bare Ru(0001), band of the B-F stretch of F bonded to B (one mode per cell) at the reacting site before the step F* + BF2* → BF3 (earlier: BF3 dissociates at its bond to F), 1.0 nm² cell by PBEsol → mean length of the stretching bonds 1.325 Å
clean AlAs(110), band of the C-C stretch of CH3 bonded to C (mixed with the rock of CH3 bonded to C; one mode per cell) at the reacting site after the step AsH2C(CH3)3(g) → AsHC(CH3)3* + H* (at two bonded surface atoms (bare Al and bare As)), 1.4 nm² surface cell by PBEsol (remark: the product may have lower forms) → mean length of the stretching bonds 1.522 Å
(0001) face of beta-Si3N4 carrying 6.0 NH2 sites and 6.0 NH sites per nm², band of the antisymmetric N-H stretch of weakly hydrogen-bonded NH2 bonded to Si (5 modes per cell) at the reacting site before the step N-H* + Hf(NMe2)4 → N-Hf(NMe2)3* + HNMe2, 1.5 nm² surface cell by r2SCAN+rVV10 → mean length of the stretching bonds 1.011 Å, Cartesian force constant between the bond's two atoms (along the bond) 41.8 eV/Å², hydrogen-bond length from H to N 2.24 Å
hydroxylated m-HfO2(-111) (2.3 terminal OH and 2.3 μ-OH per nm²), band of the Hf-O stretch of OH bonded to Hf (one mode per cell) at the reacting site before the step O-H* + Hf(OMe)4 → O-Hf(OMe)3* + MeOH, 1.3 nm² surface cell by r2SCAN+rVV10 → mean length of the stretching bonds 2.037 Å, Cartesian force constant between the bond's two atoms (along the bond) 12.6 eV/Å²
Si(001)-(2×1):H surface (termination intact outside the sites involved), band of the Si-Cl stretch of Cl bonded to Si (mixed with the antisymmetric Si-C stretch of C bonded to four Si; skeletal bend at C bonded to four Si; the higher in wavenumber of 2 such; one mode per cell) at the reacting site after the step SiH2Cl2(g) → SiH2Cl* + Cl* (at the two atoms of one dimer (bare Si and bare C)), 2.4 nm² surface cell by PBEsol (remark: the product may have lower forms) → mean length of the stretching bonds 2.061 Å
adsorbate-free Cu(111), band of the C-C stretch of CH bonded to two C (mixed with the bend of CH bonded to two C; the highest in wavenumber of 3 such; 2 modes per cell) at the reacting site after the step aniline → NHPh* + H* (aniline dissociates at a bond to H), 0.9 nm² surface cell by PBEsol (remark: the product may have lower forms) → mean length of the stretching bonds 1.398 Å
Ge(100)-(2×1) with 0.5 ML OH and 0.5 ML H (one of each on every dimer, OH all on one side of the row), band of the Hf-N stretch of N bonded to two C and Hf (mixed with the rock of CH3 bonded to N; 2 modes per cell) at the reacting site after the step O-H* + Hf(NMe2)4 → O-Hf(NMe2)3* + HNMe2, 1.3 nm² surface cell by PBEsol (remark: the product may have lower forms) → mean length of the stretching bonds 2.048 Å
OH-terminated amorphous SiO2 (4.1 OH nm⁻²), band of the symmetric C-H stretch of CH3 bonded to Si (3 modes per cell) at the reacting site after the step O-H* + SiMe3Cl → O-SiMe3* + HCl, 1.5 nm² surface cell by PBEsol (remark: one small patch, and a learned potential made the glass; the product may have lower forms) → mean length of the stretching bonds 1.104 Å
AlN(10-10) slab with a single H adsorbed on every top-layer N and a single NH2 on every top-layer Al, band of the Al-N stretch of NH2 bonded to Al (mixed with the motion of the slab's own bonds; 2 modes per cell) at the reacting site before the step N-H* + HfCl4 → N-HfCl3* + HCl, 0.9 nm² surface cell by HSE06-D3(BJ) → mean length of the stretching bonds 1.828 Å
Si0.5Ge0.5(100)-(2×1) with the single dangling bond of every dimer atom passivated by H, band of the Ge-H stretch of GeH bonded to Ge and two Si (one mode per cell) at the reacting site after the step Si-H* + HfCl4 → Si-HfCl3* + HCl, 1.2 nm² surface cell by rev-vdW-DF2 (remark: one random arrangement of the alloy; the product may have lower forms) → mean length of the stretching bonds 1.551 Å
hydroxyl-covered α-Al2O3(0001) with terminal OH at 5.1/nm² and bridge-bonded OH at 5.1/nm², band of the O-H stretch of OH bonded to Al (7 modes per cell), 1.4 nm² surface cell by PBEsol → mean length of the stretching bonds 0.967 Å
OH-terminated amorphous Ta2O5 (4.7 OH nm⁻²), band of the Ta-O stretch of OH bonded to Ta (the higher in wavenumber of 2 such; 3 modes per cell), 1.3 nm² surface cell by PBEsol (remark: one small patch, and a learned potential made the glass) → mean length of the stretching bonds 1.897 Å
(111)-oriented diamond with hydrogen termination (one H per topmost C), band of the antisymmetric Si-C stretch of CH3 bonded to Si (mixed with the rock of CH3 bonded to Si; 2 modes per cell) at the reacting site after the step C-H* + SiMe3(NMe2) → C-SiMe3* + HNMe2, 0.9 nm² surface cell by r2SCAN+rVV10 (remark: the product may have lower forms) → mean length of the stretching bonds 1.897 Å, Cartesian force constant between the bond's two atoms (along the bond) 12.7 eV/Å², share of the named motion in the band 68 %
hydroxylated β-Ga2O3(010), with 5.8 terminal OH and 5.8 bridging OH per nm², band of the O-H stretch of OH bonded to Ga (4 modes per cell), 1.4 nm² cell by rev-vdW-DF2 → mean length of the stretching bonds 0.973 Å
clean Si0.75Ge0.25(001)-2×1, band of the Ge-H stretch of GeH3 bonded to Si (one mode per cell) at the reacting site after the step GeH4(g) → GeH3* + H* (at the two atoms of one dimer (bare Si and bare Si)), 2.4 nm² surface cell by rev-vdW-DF2 (remark: the product may have lower forms) → mean length of the stretching bonds 1.542 Å